When free-standing monolayer 1T-HfSe2 with one Se vacancy in the upper face (periodically repeated sheet, 47 atoms in the repeat unit) is calculated with HSE06+rVV10 on r2SCAN+rVV10 geometries, the highest filled level relative to the vacuum (upper face) is -5.04 eV and the lowest empty level relative to the vacuum (upper face) is -4.71 eV. We ran r2SCAN on an O atom (bonded to 4 In; 3.52 Å from the defect) at an O vacancy holding one H (charge +1; as H on metal; the missing O was bonded to 3 In; nearest metals In at 2.0 Å, In at 2.1 Å, In at 2.2 Å, In at 3.7 Å and In at 3.7 Å) in amorphous InGaO_x (In/Ga = 3/1) (remark: not checked against measurements; a learned potential made the glass; without the cell's charged background, about 0.2 eV higher per unit of positive charge; with the core hole its sign may differ) and found that its initial-state O 1s binding-energy shift (relative to its element's mean in the defect-free film) is 0.13 eV and its initial-state O 1s binding-energy shift (relative to the same atom without the defect) is 0.02 eV.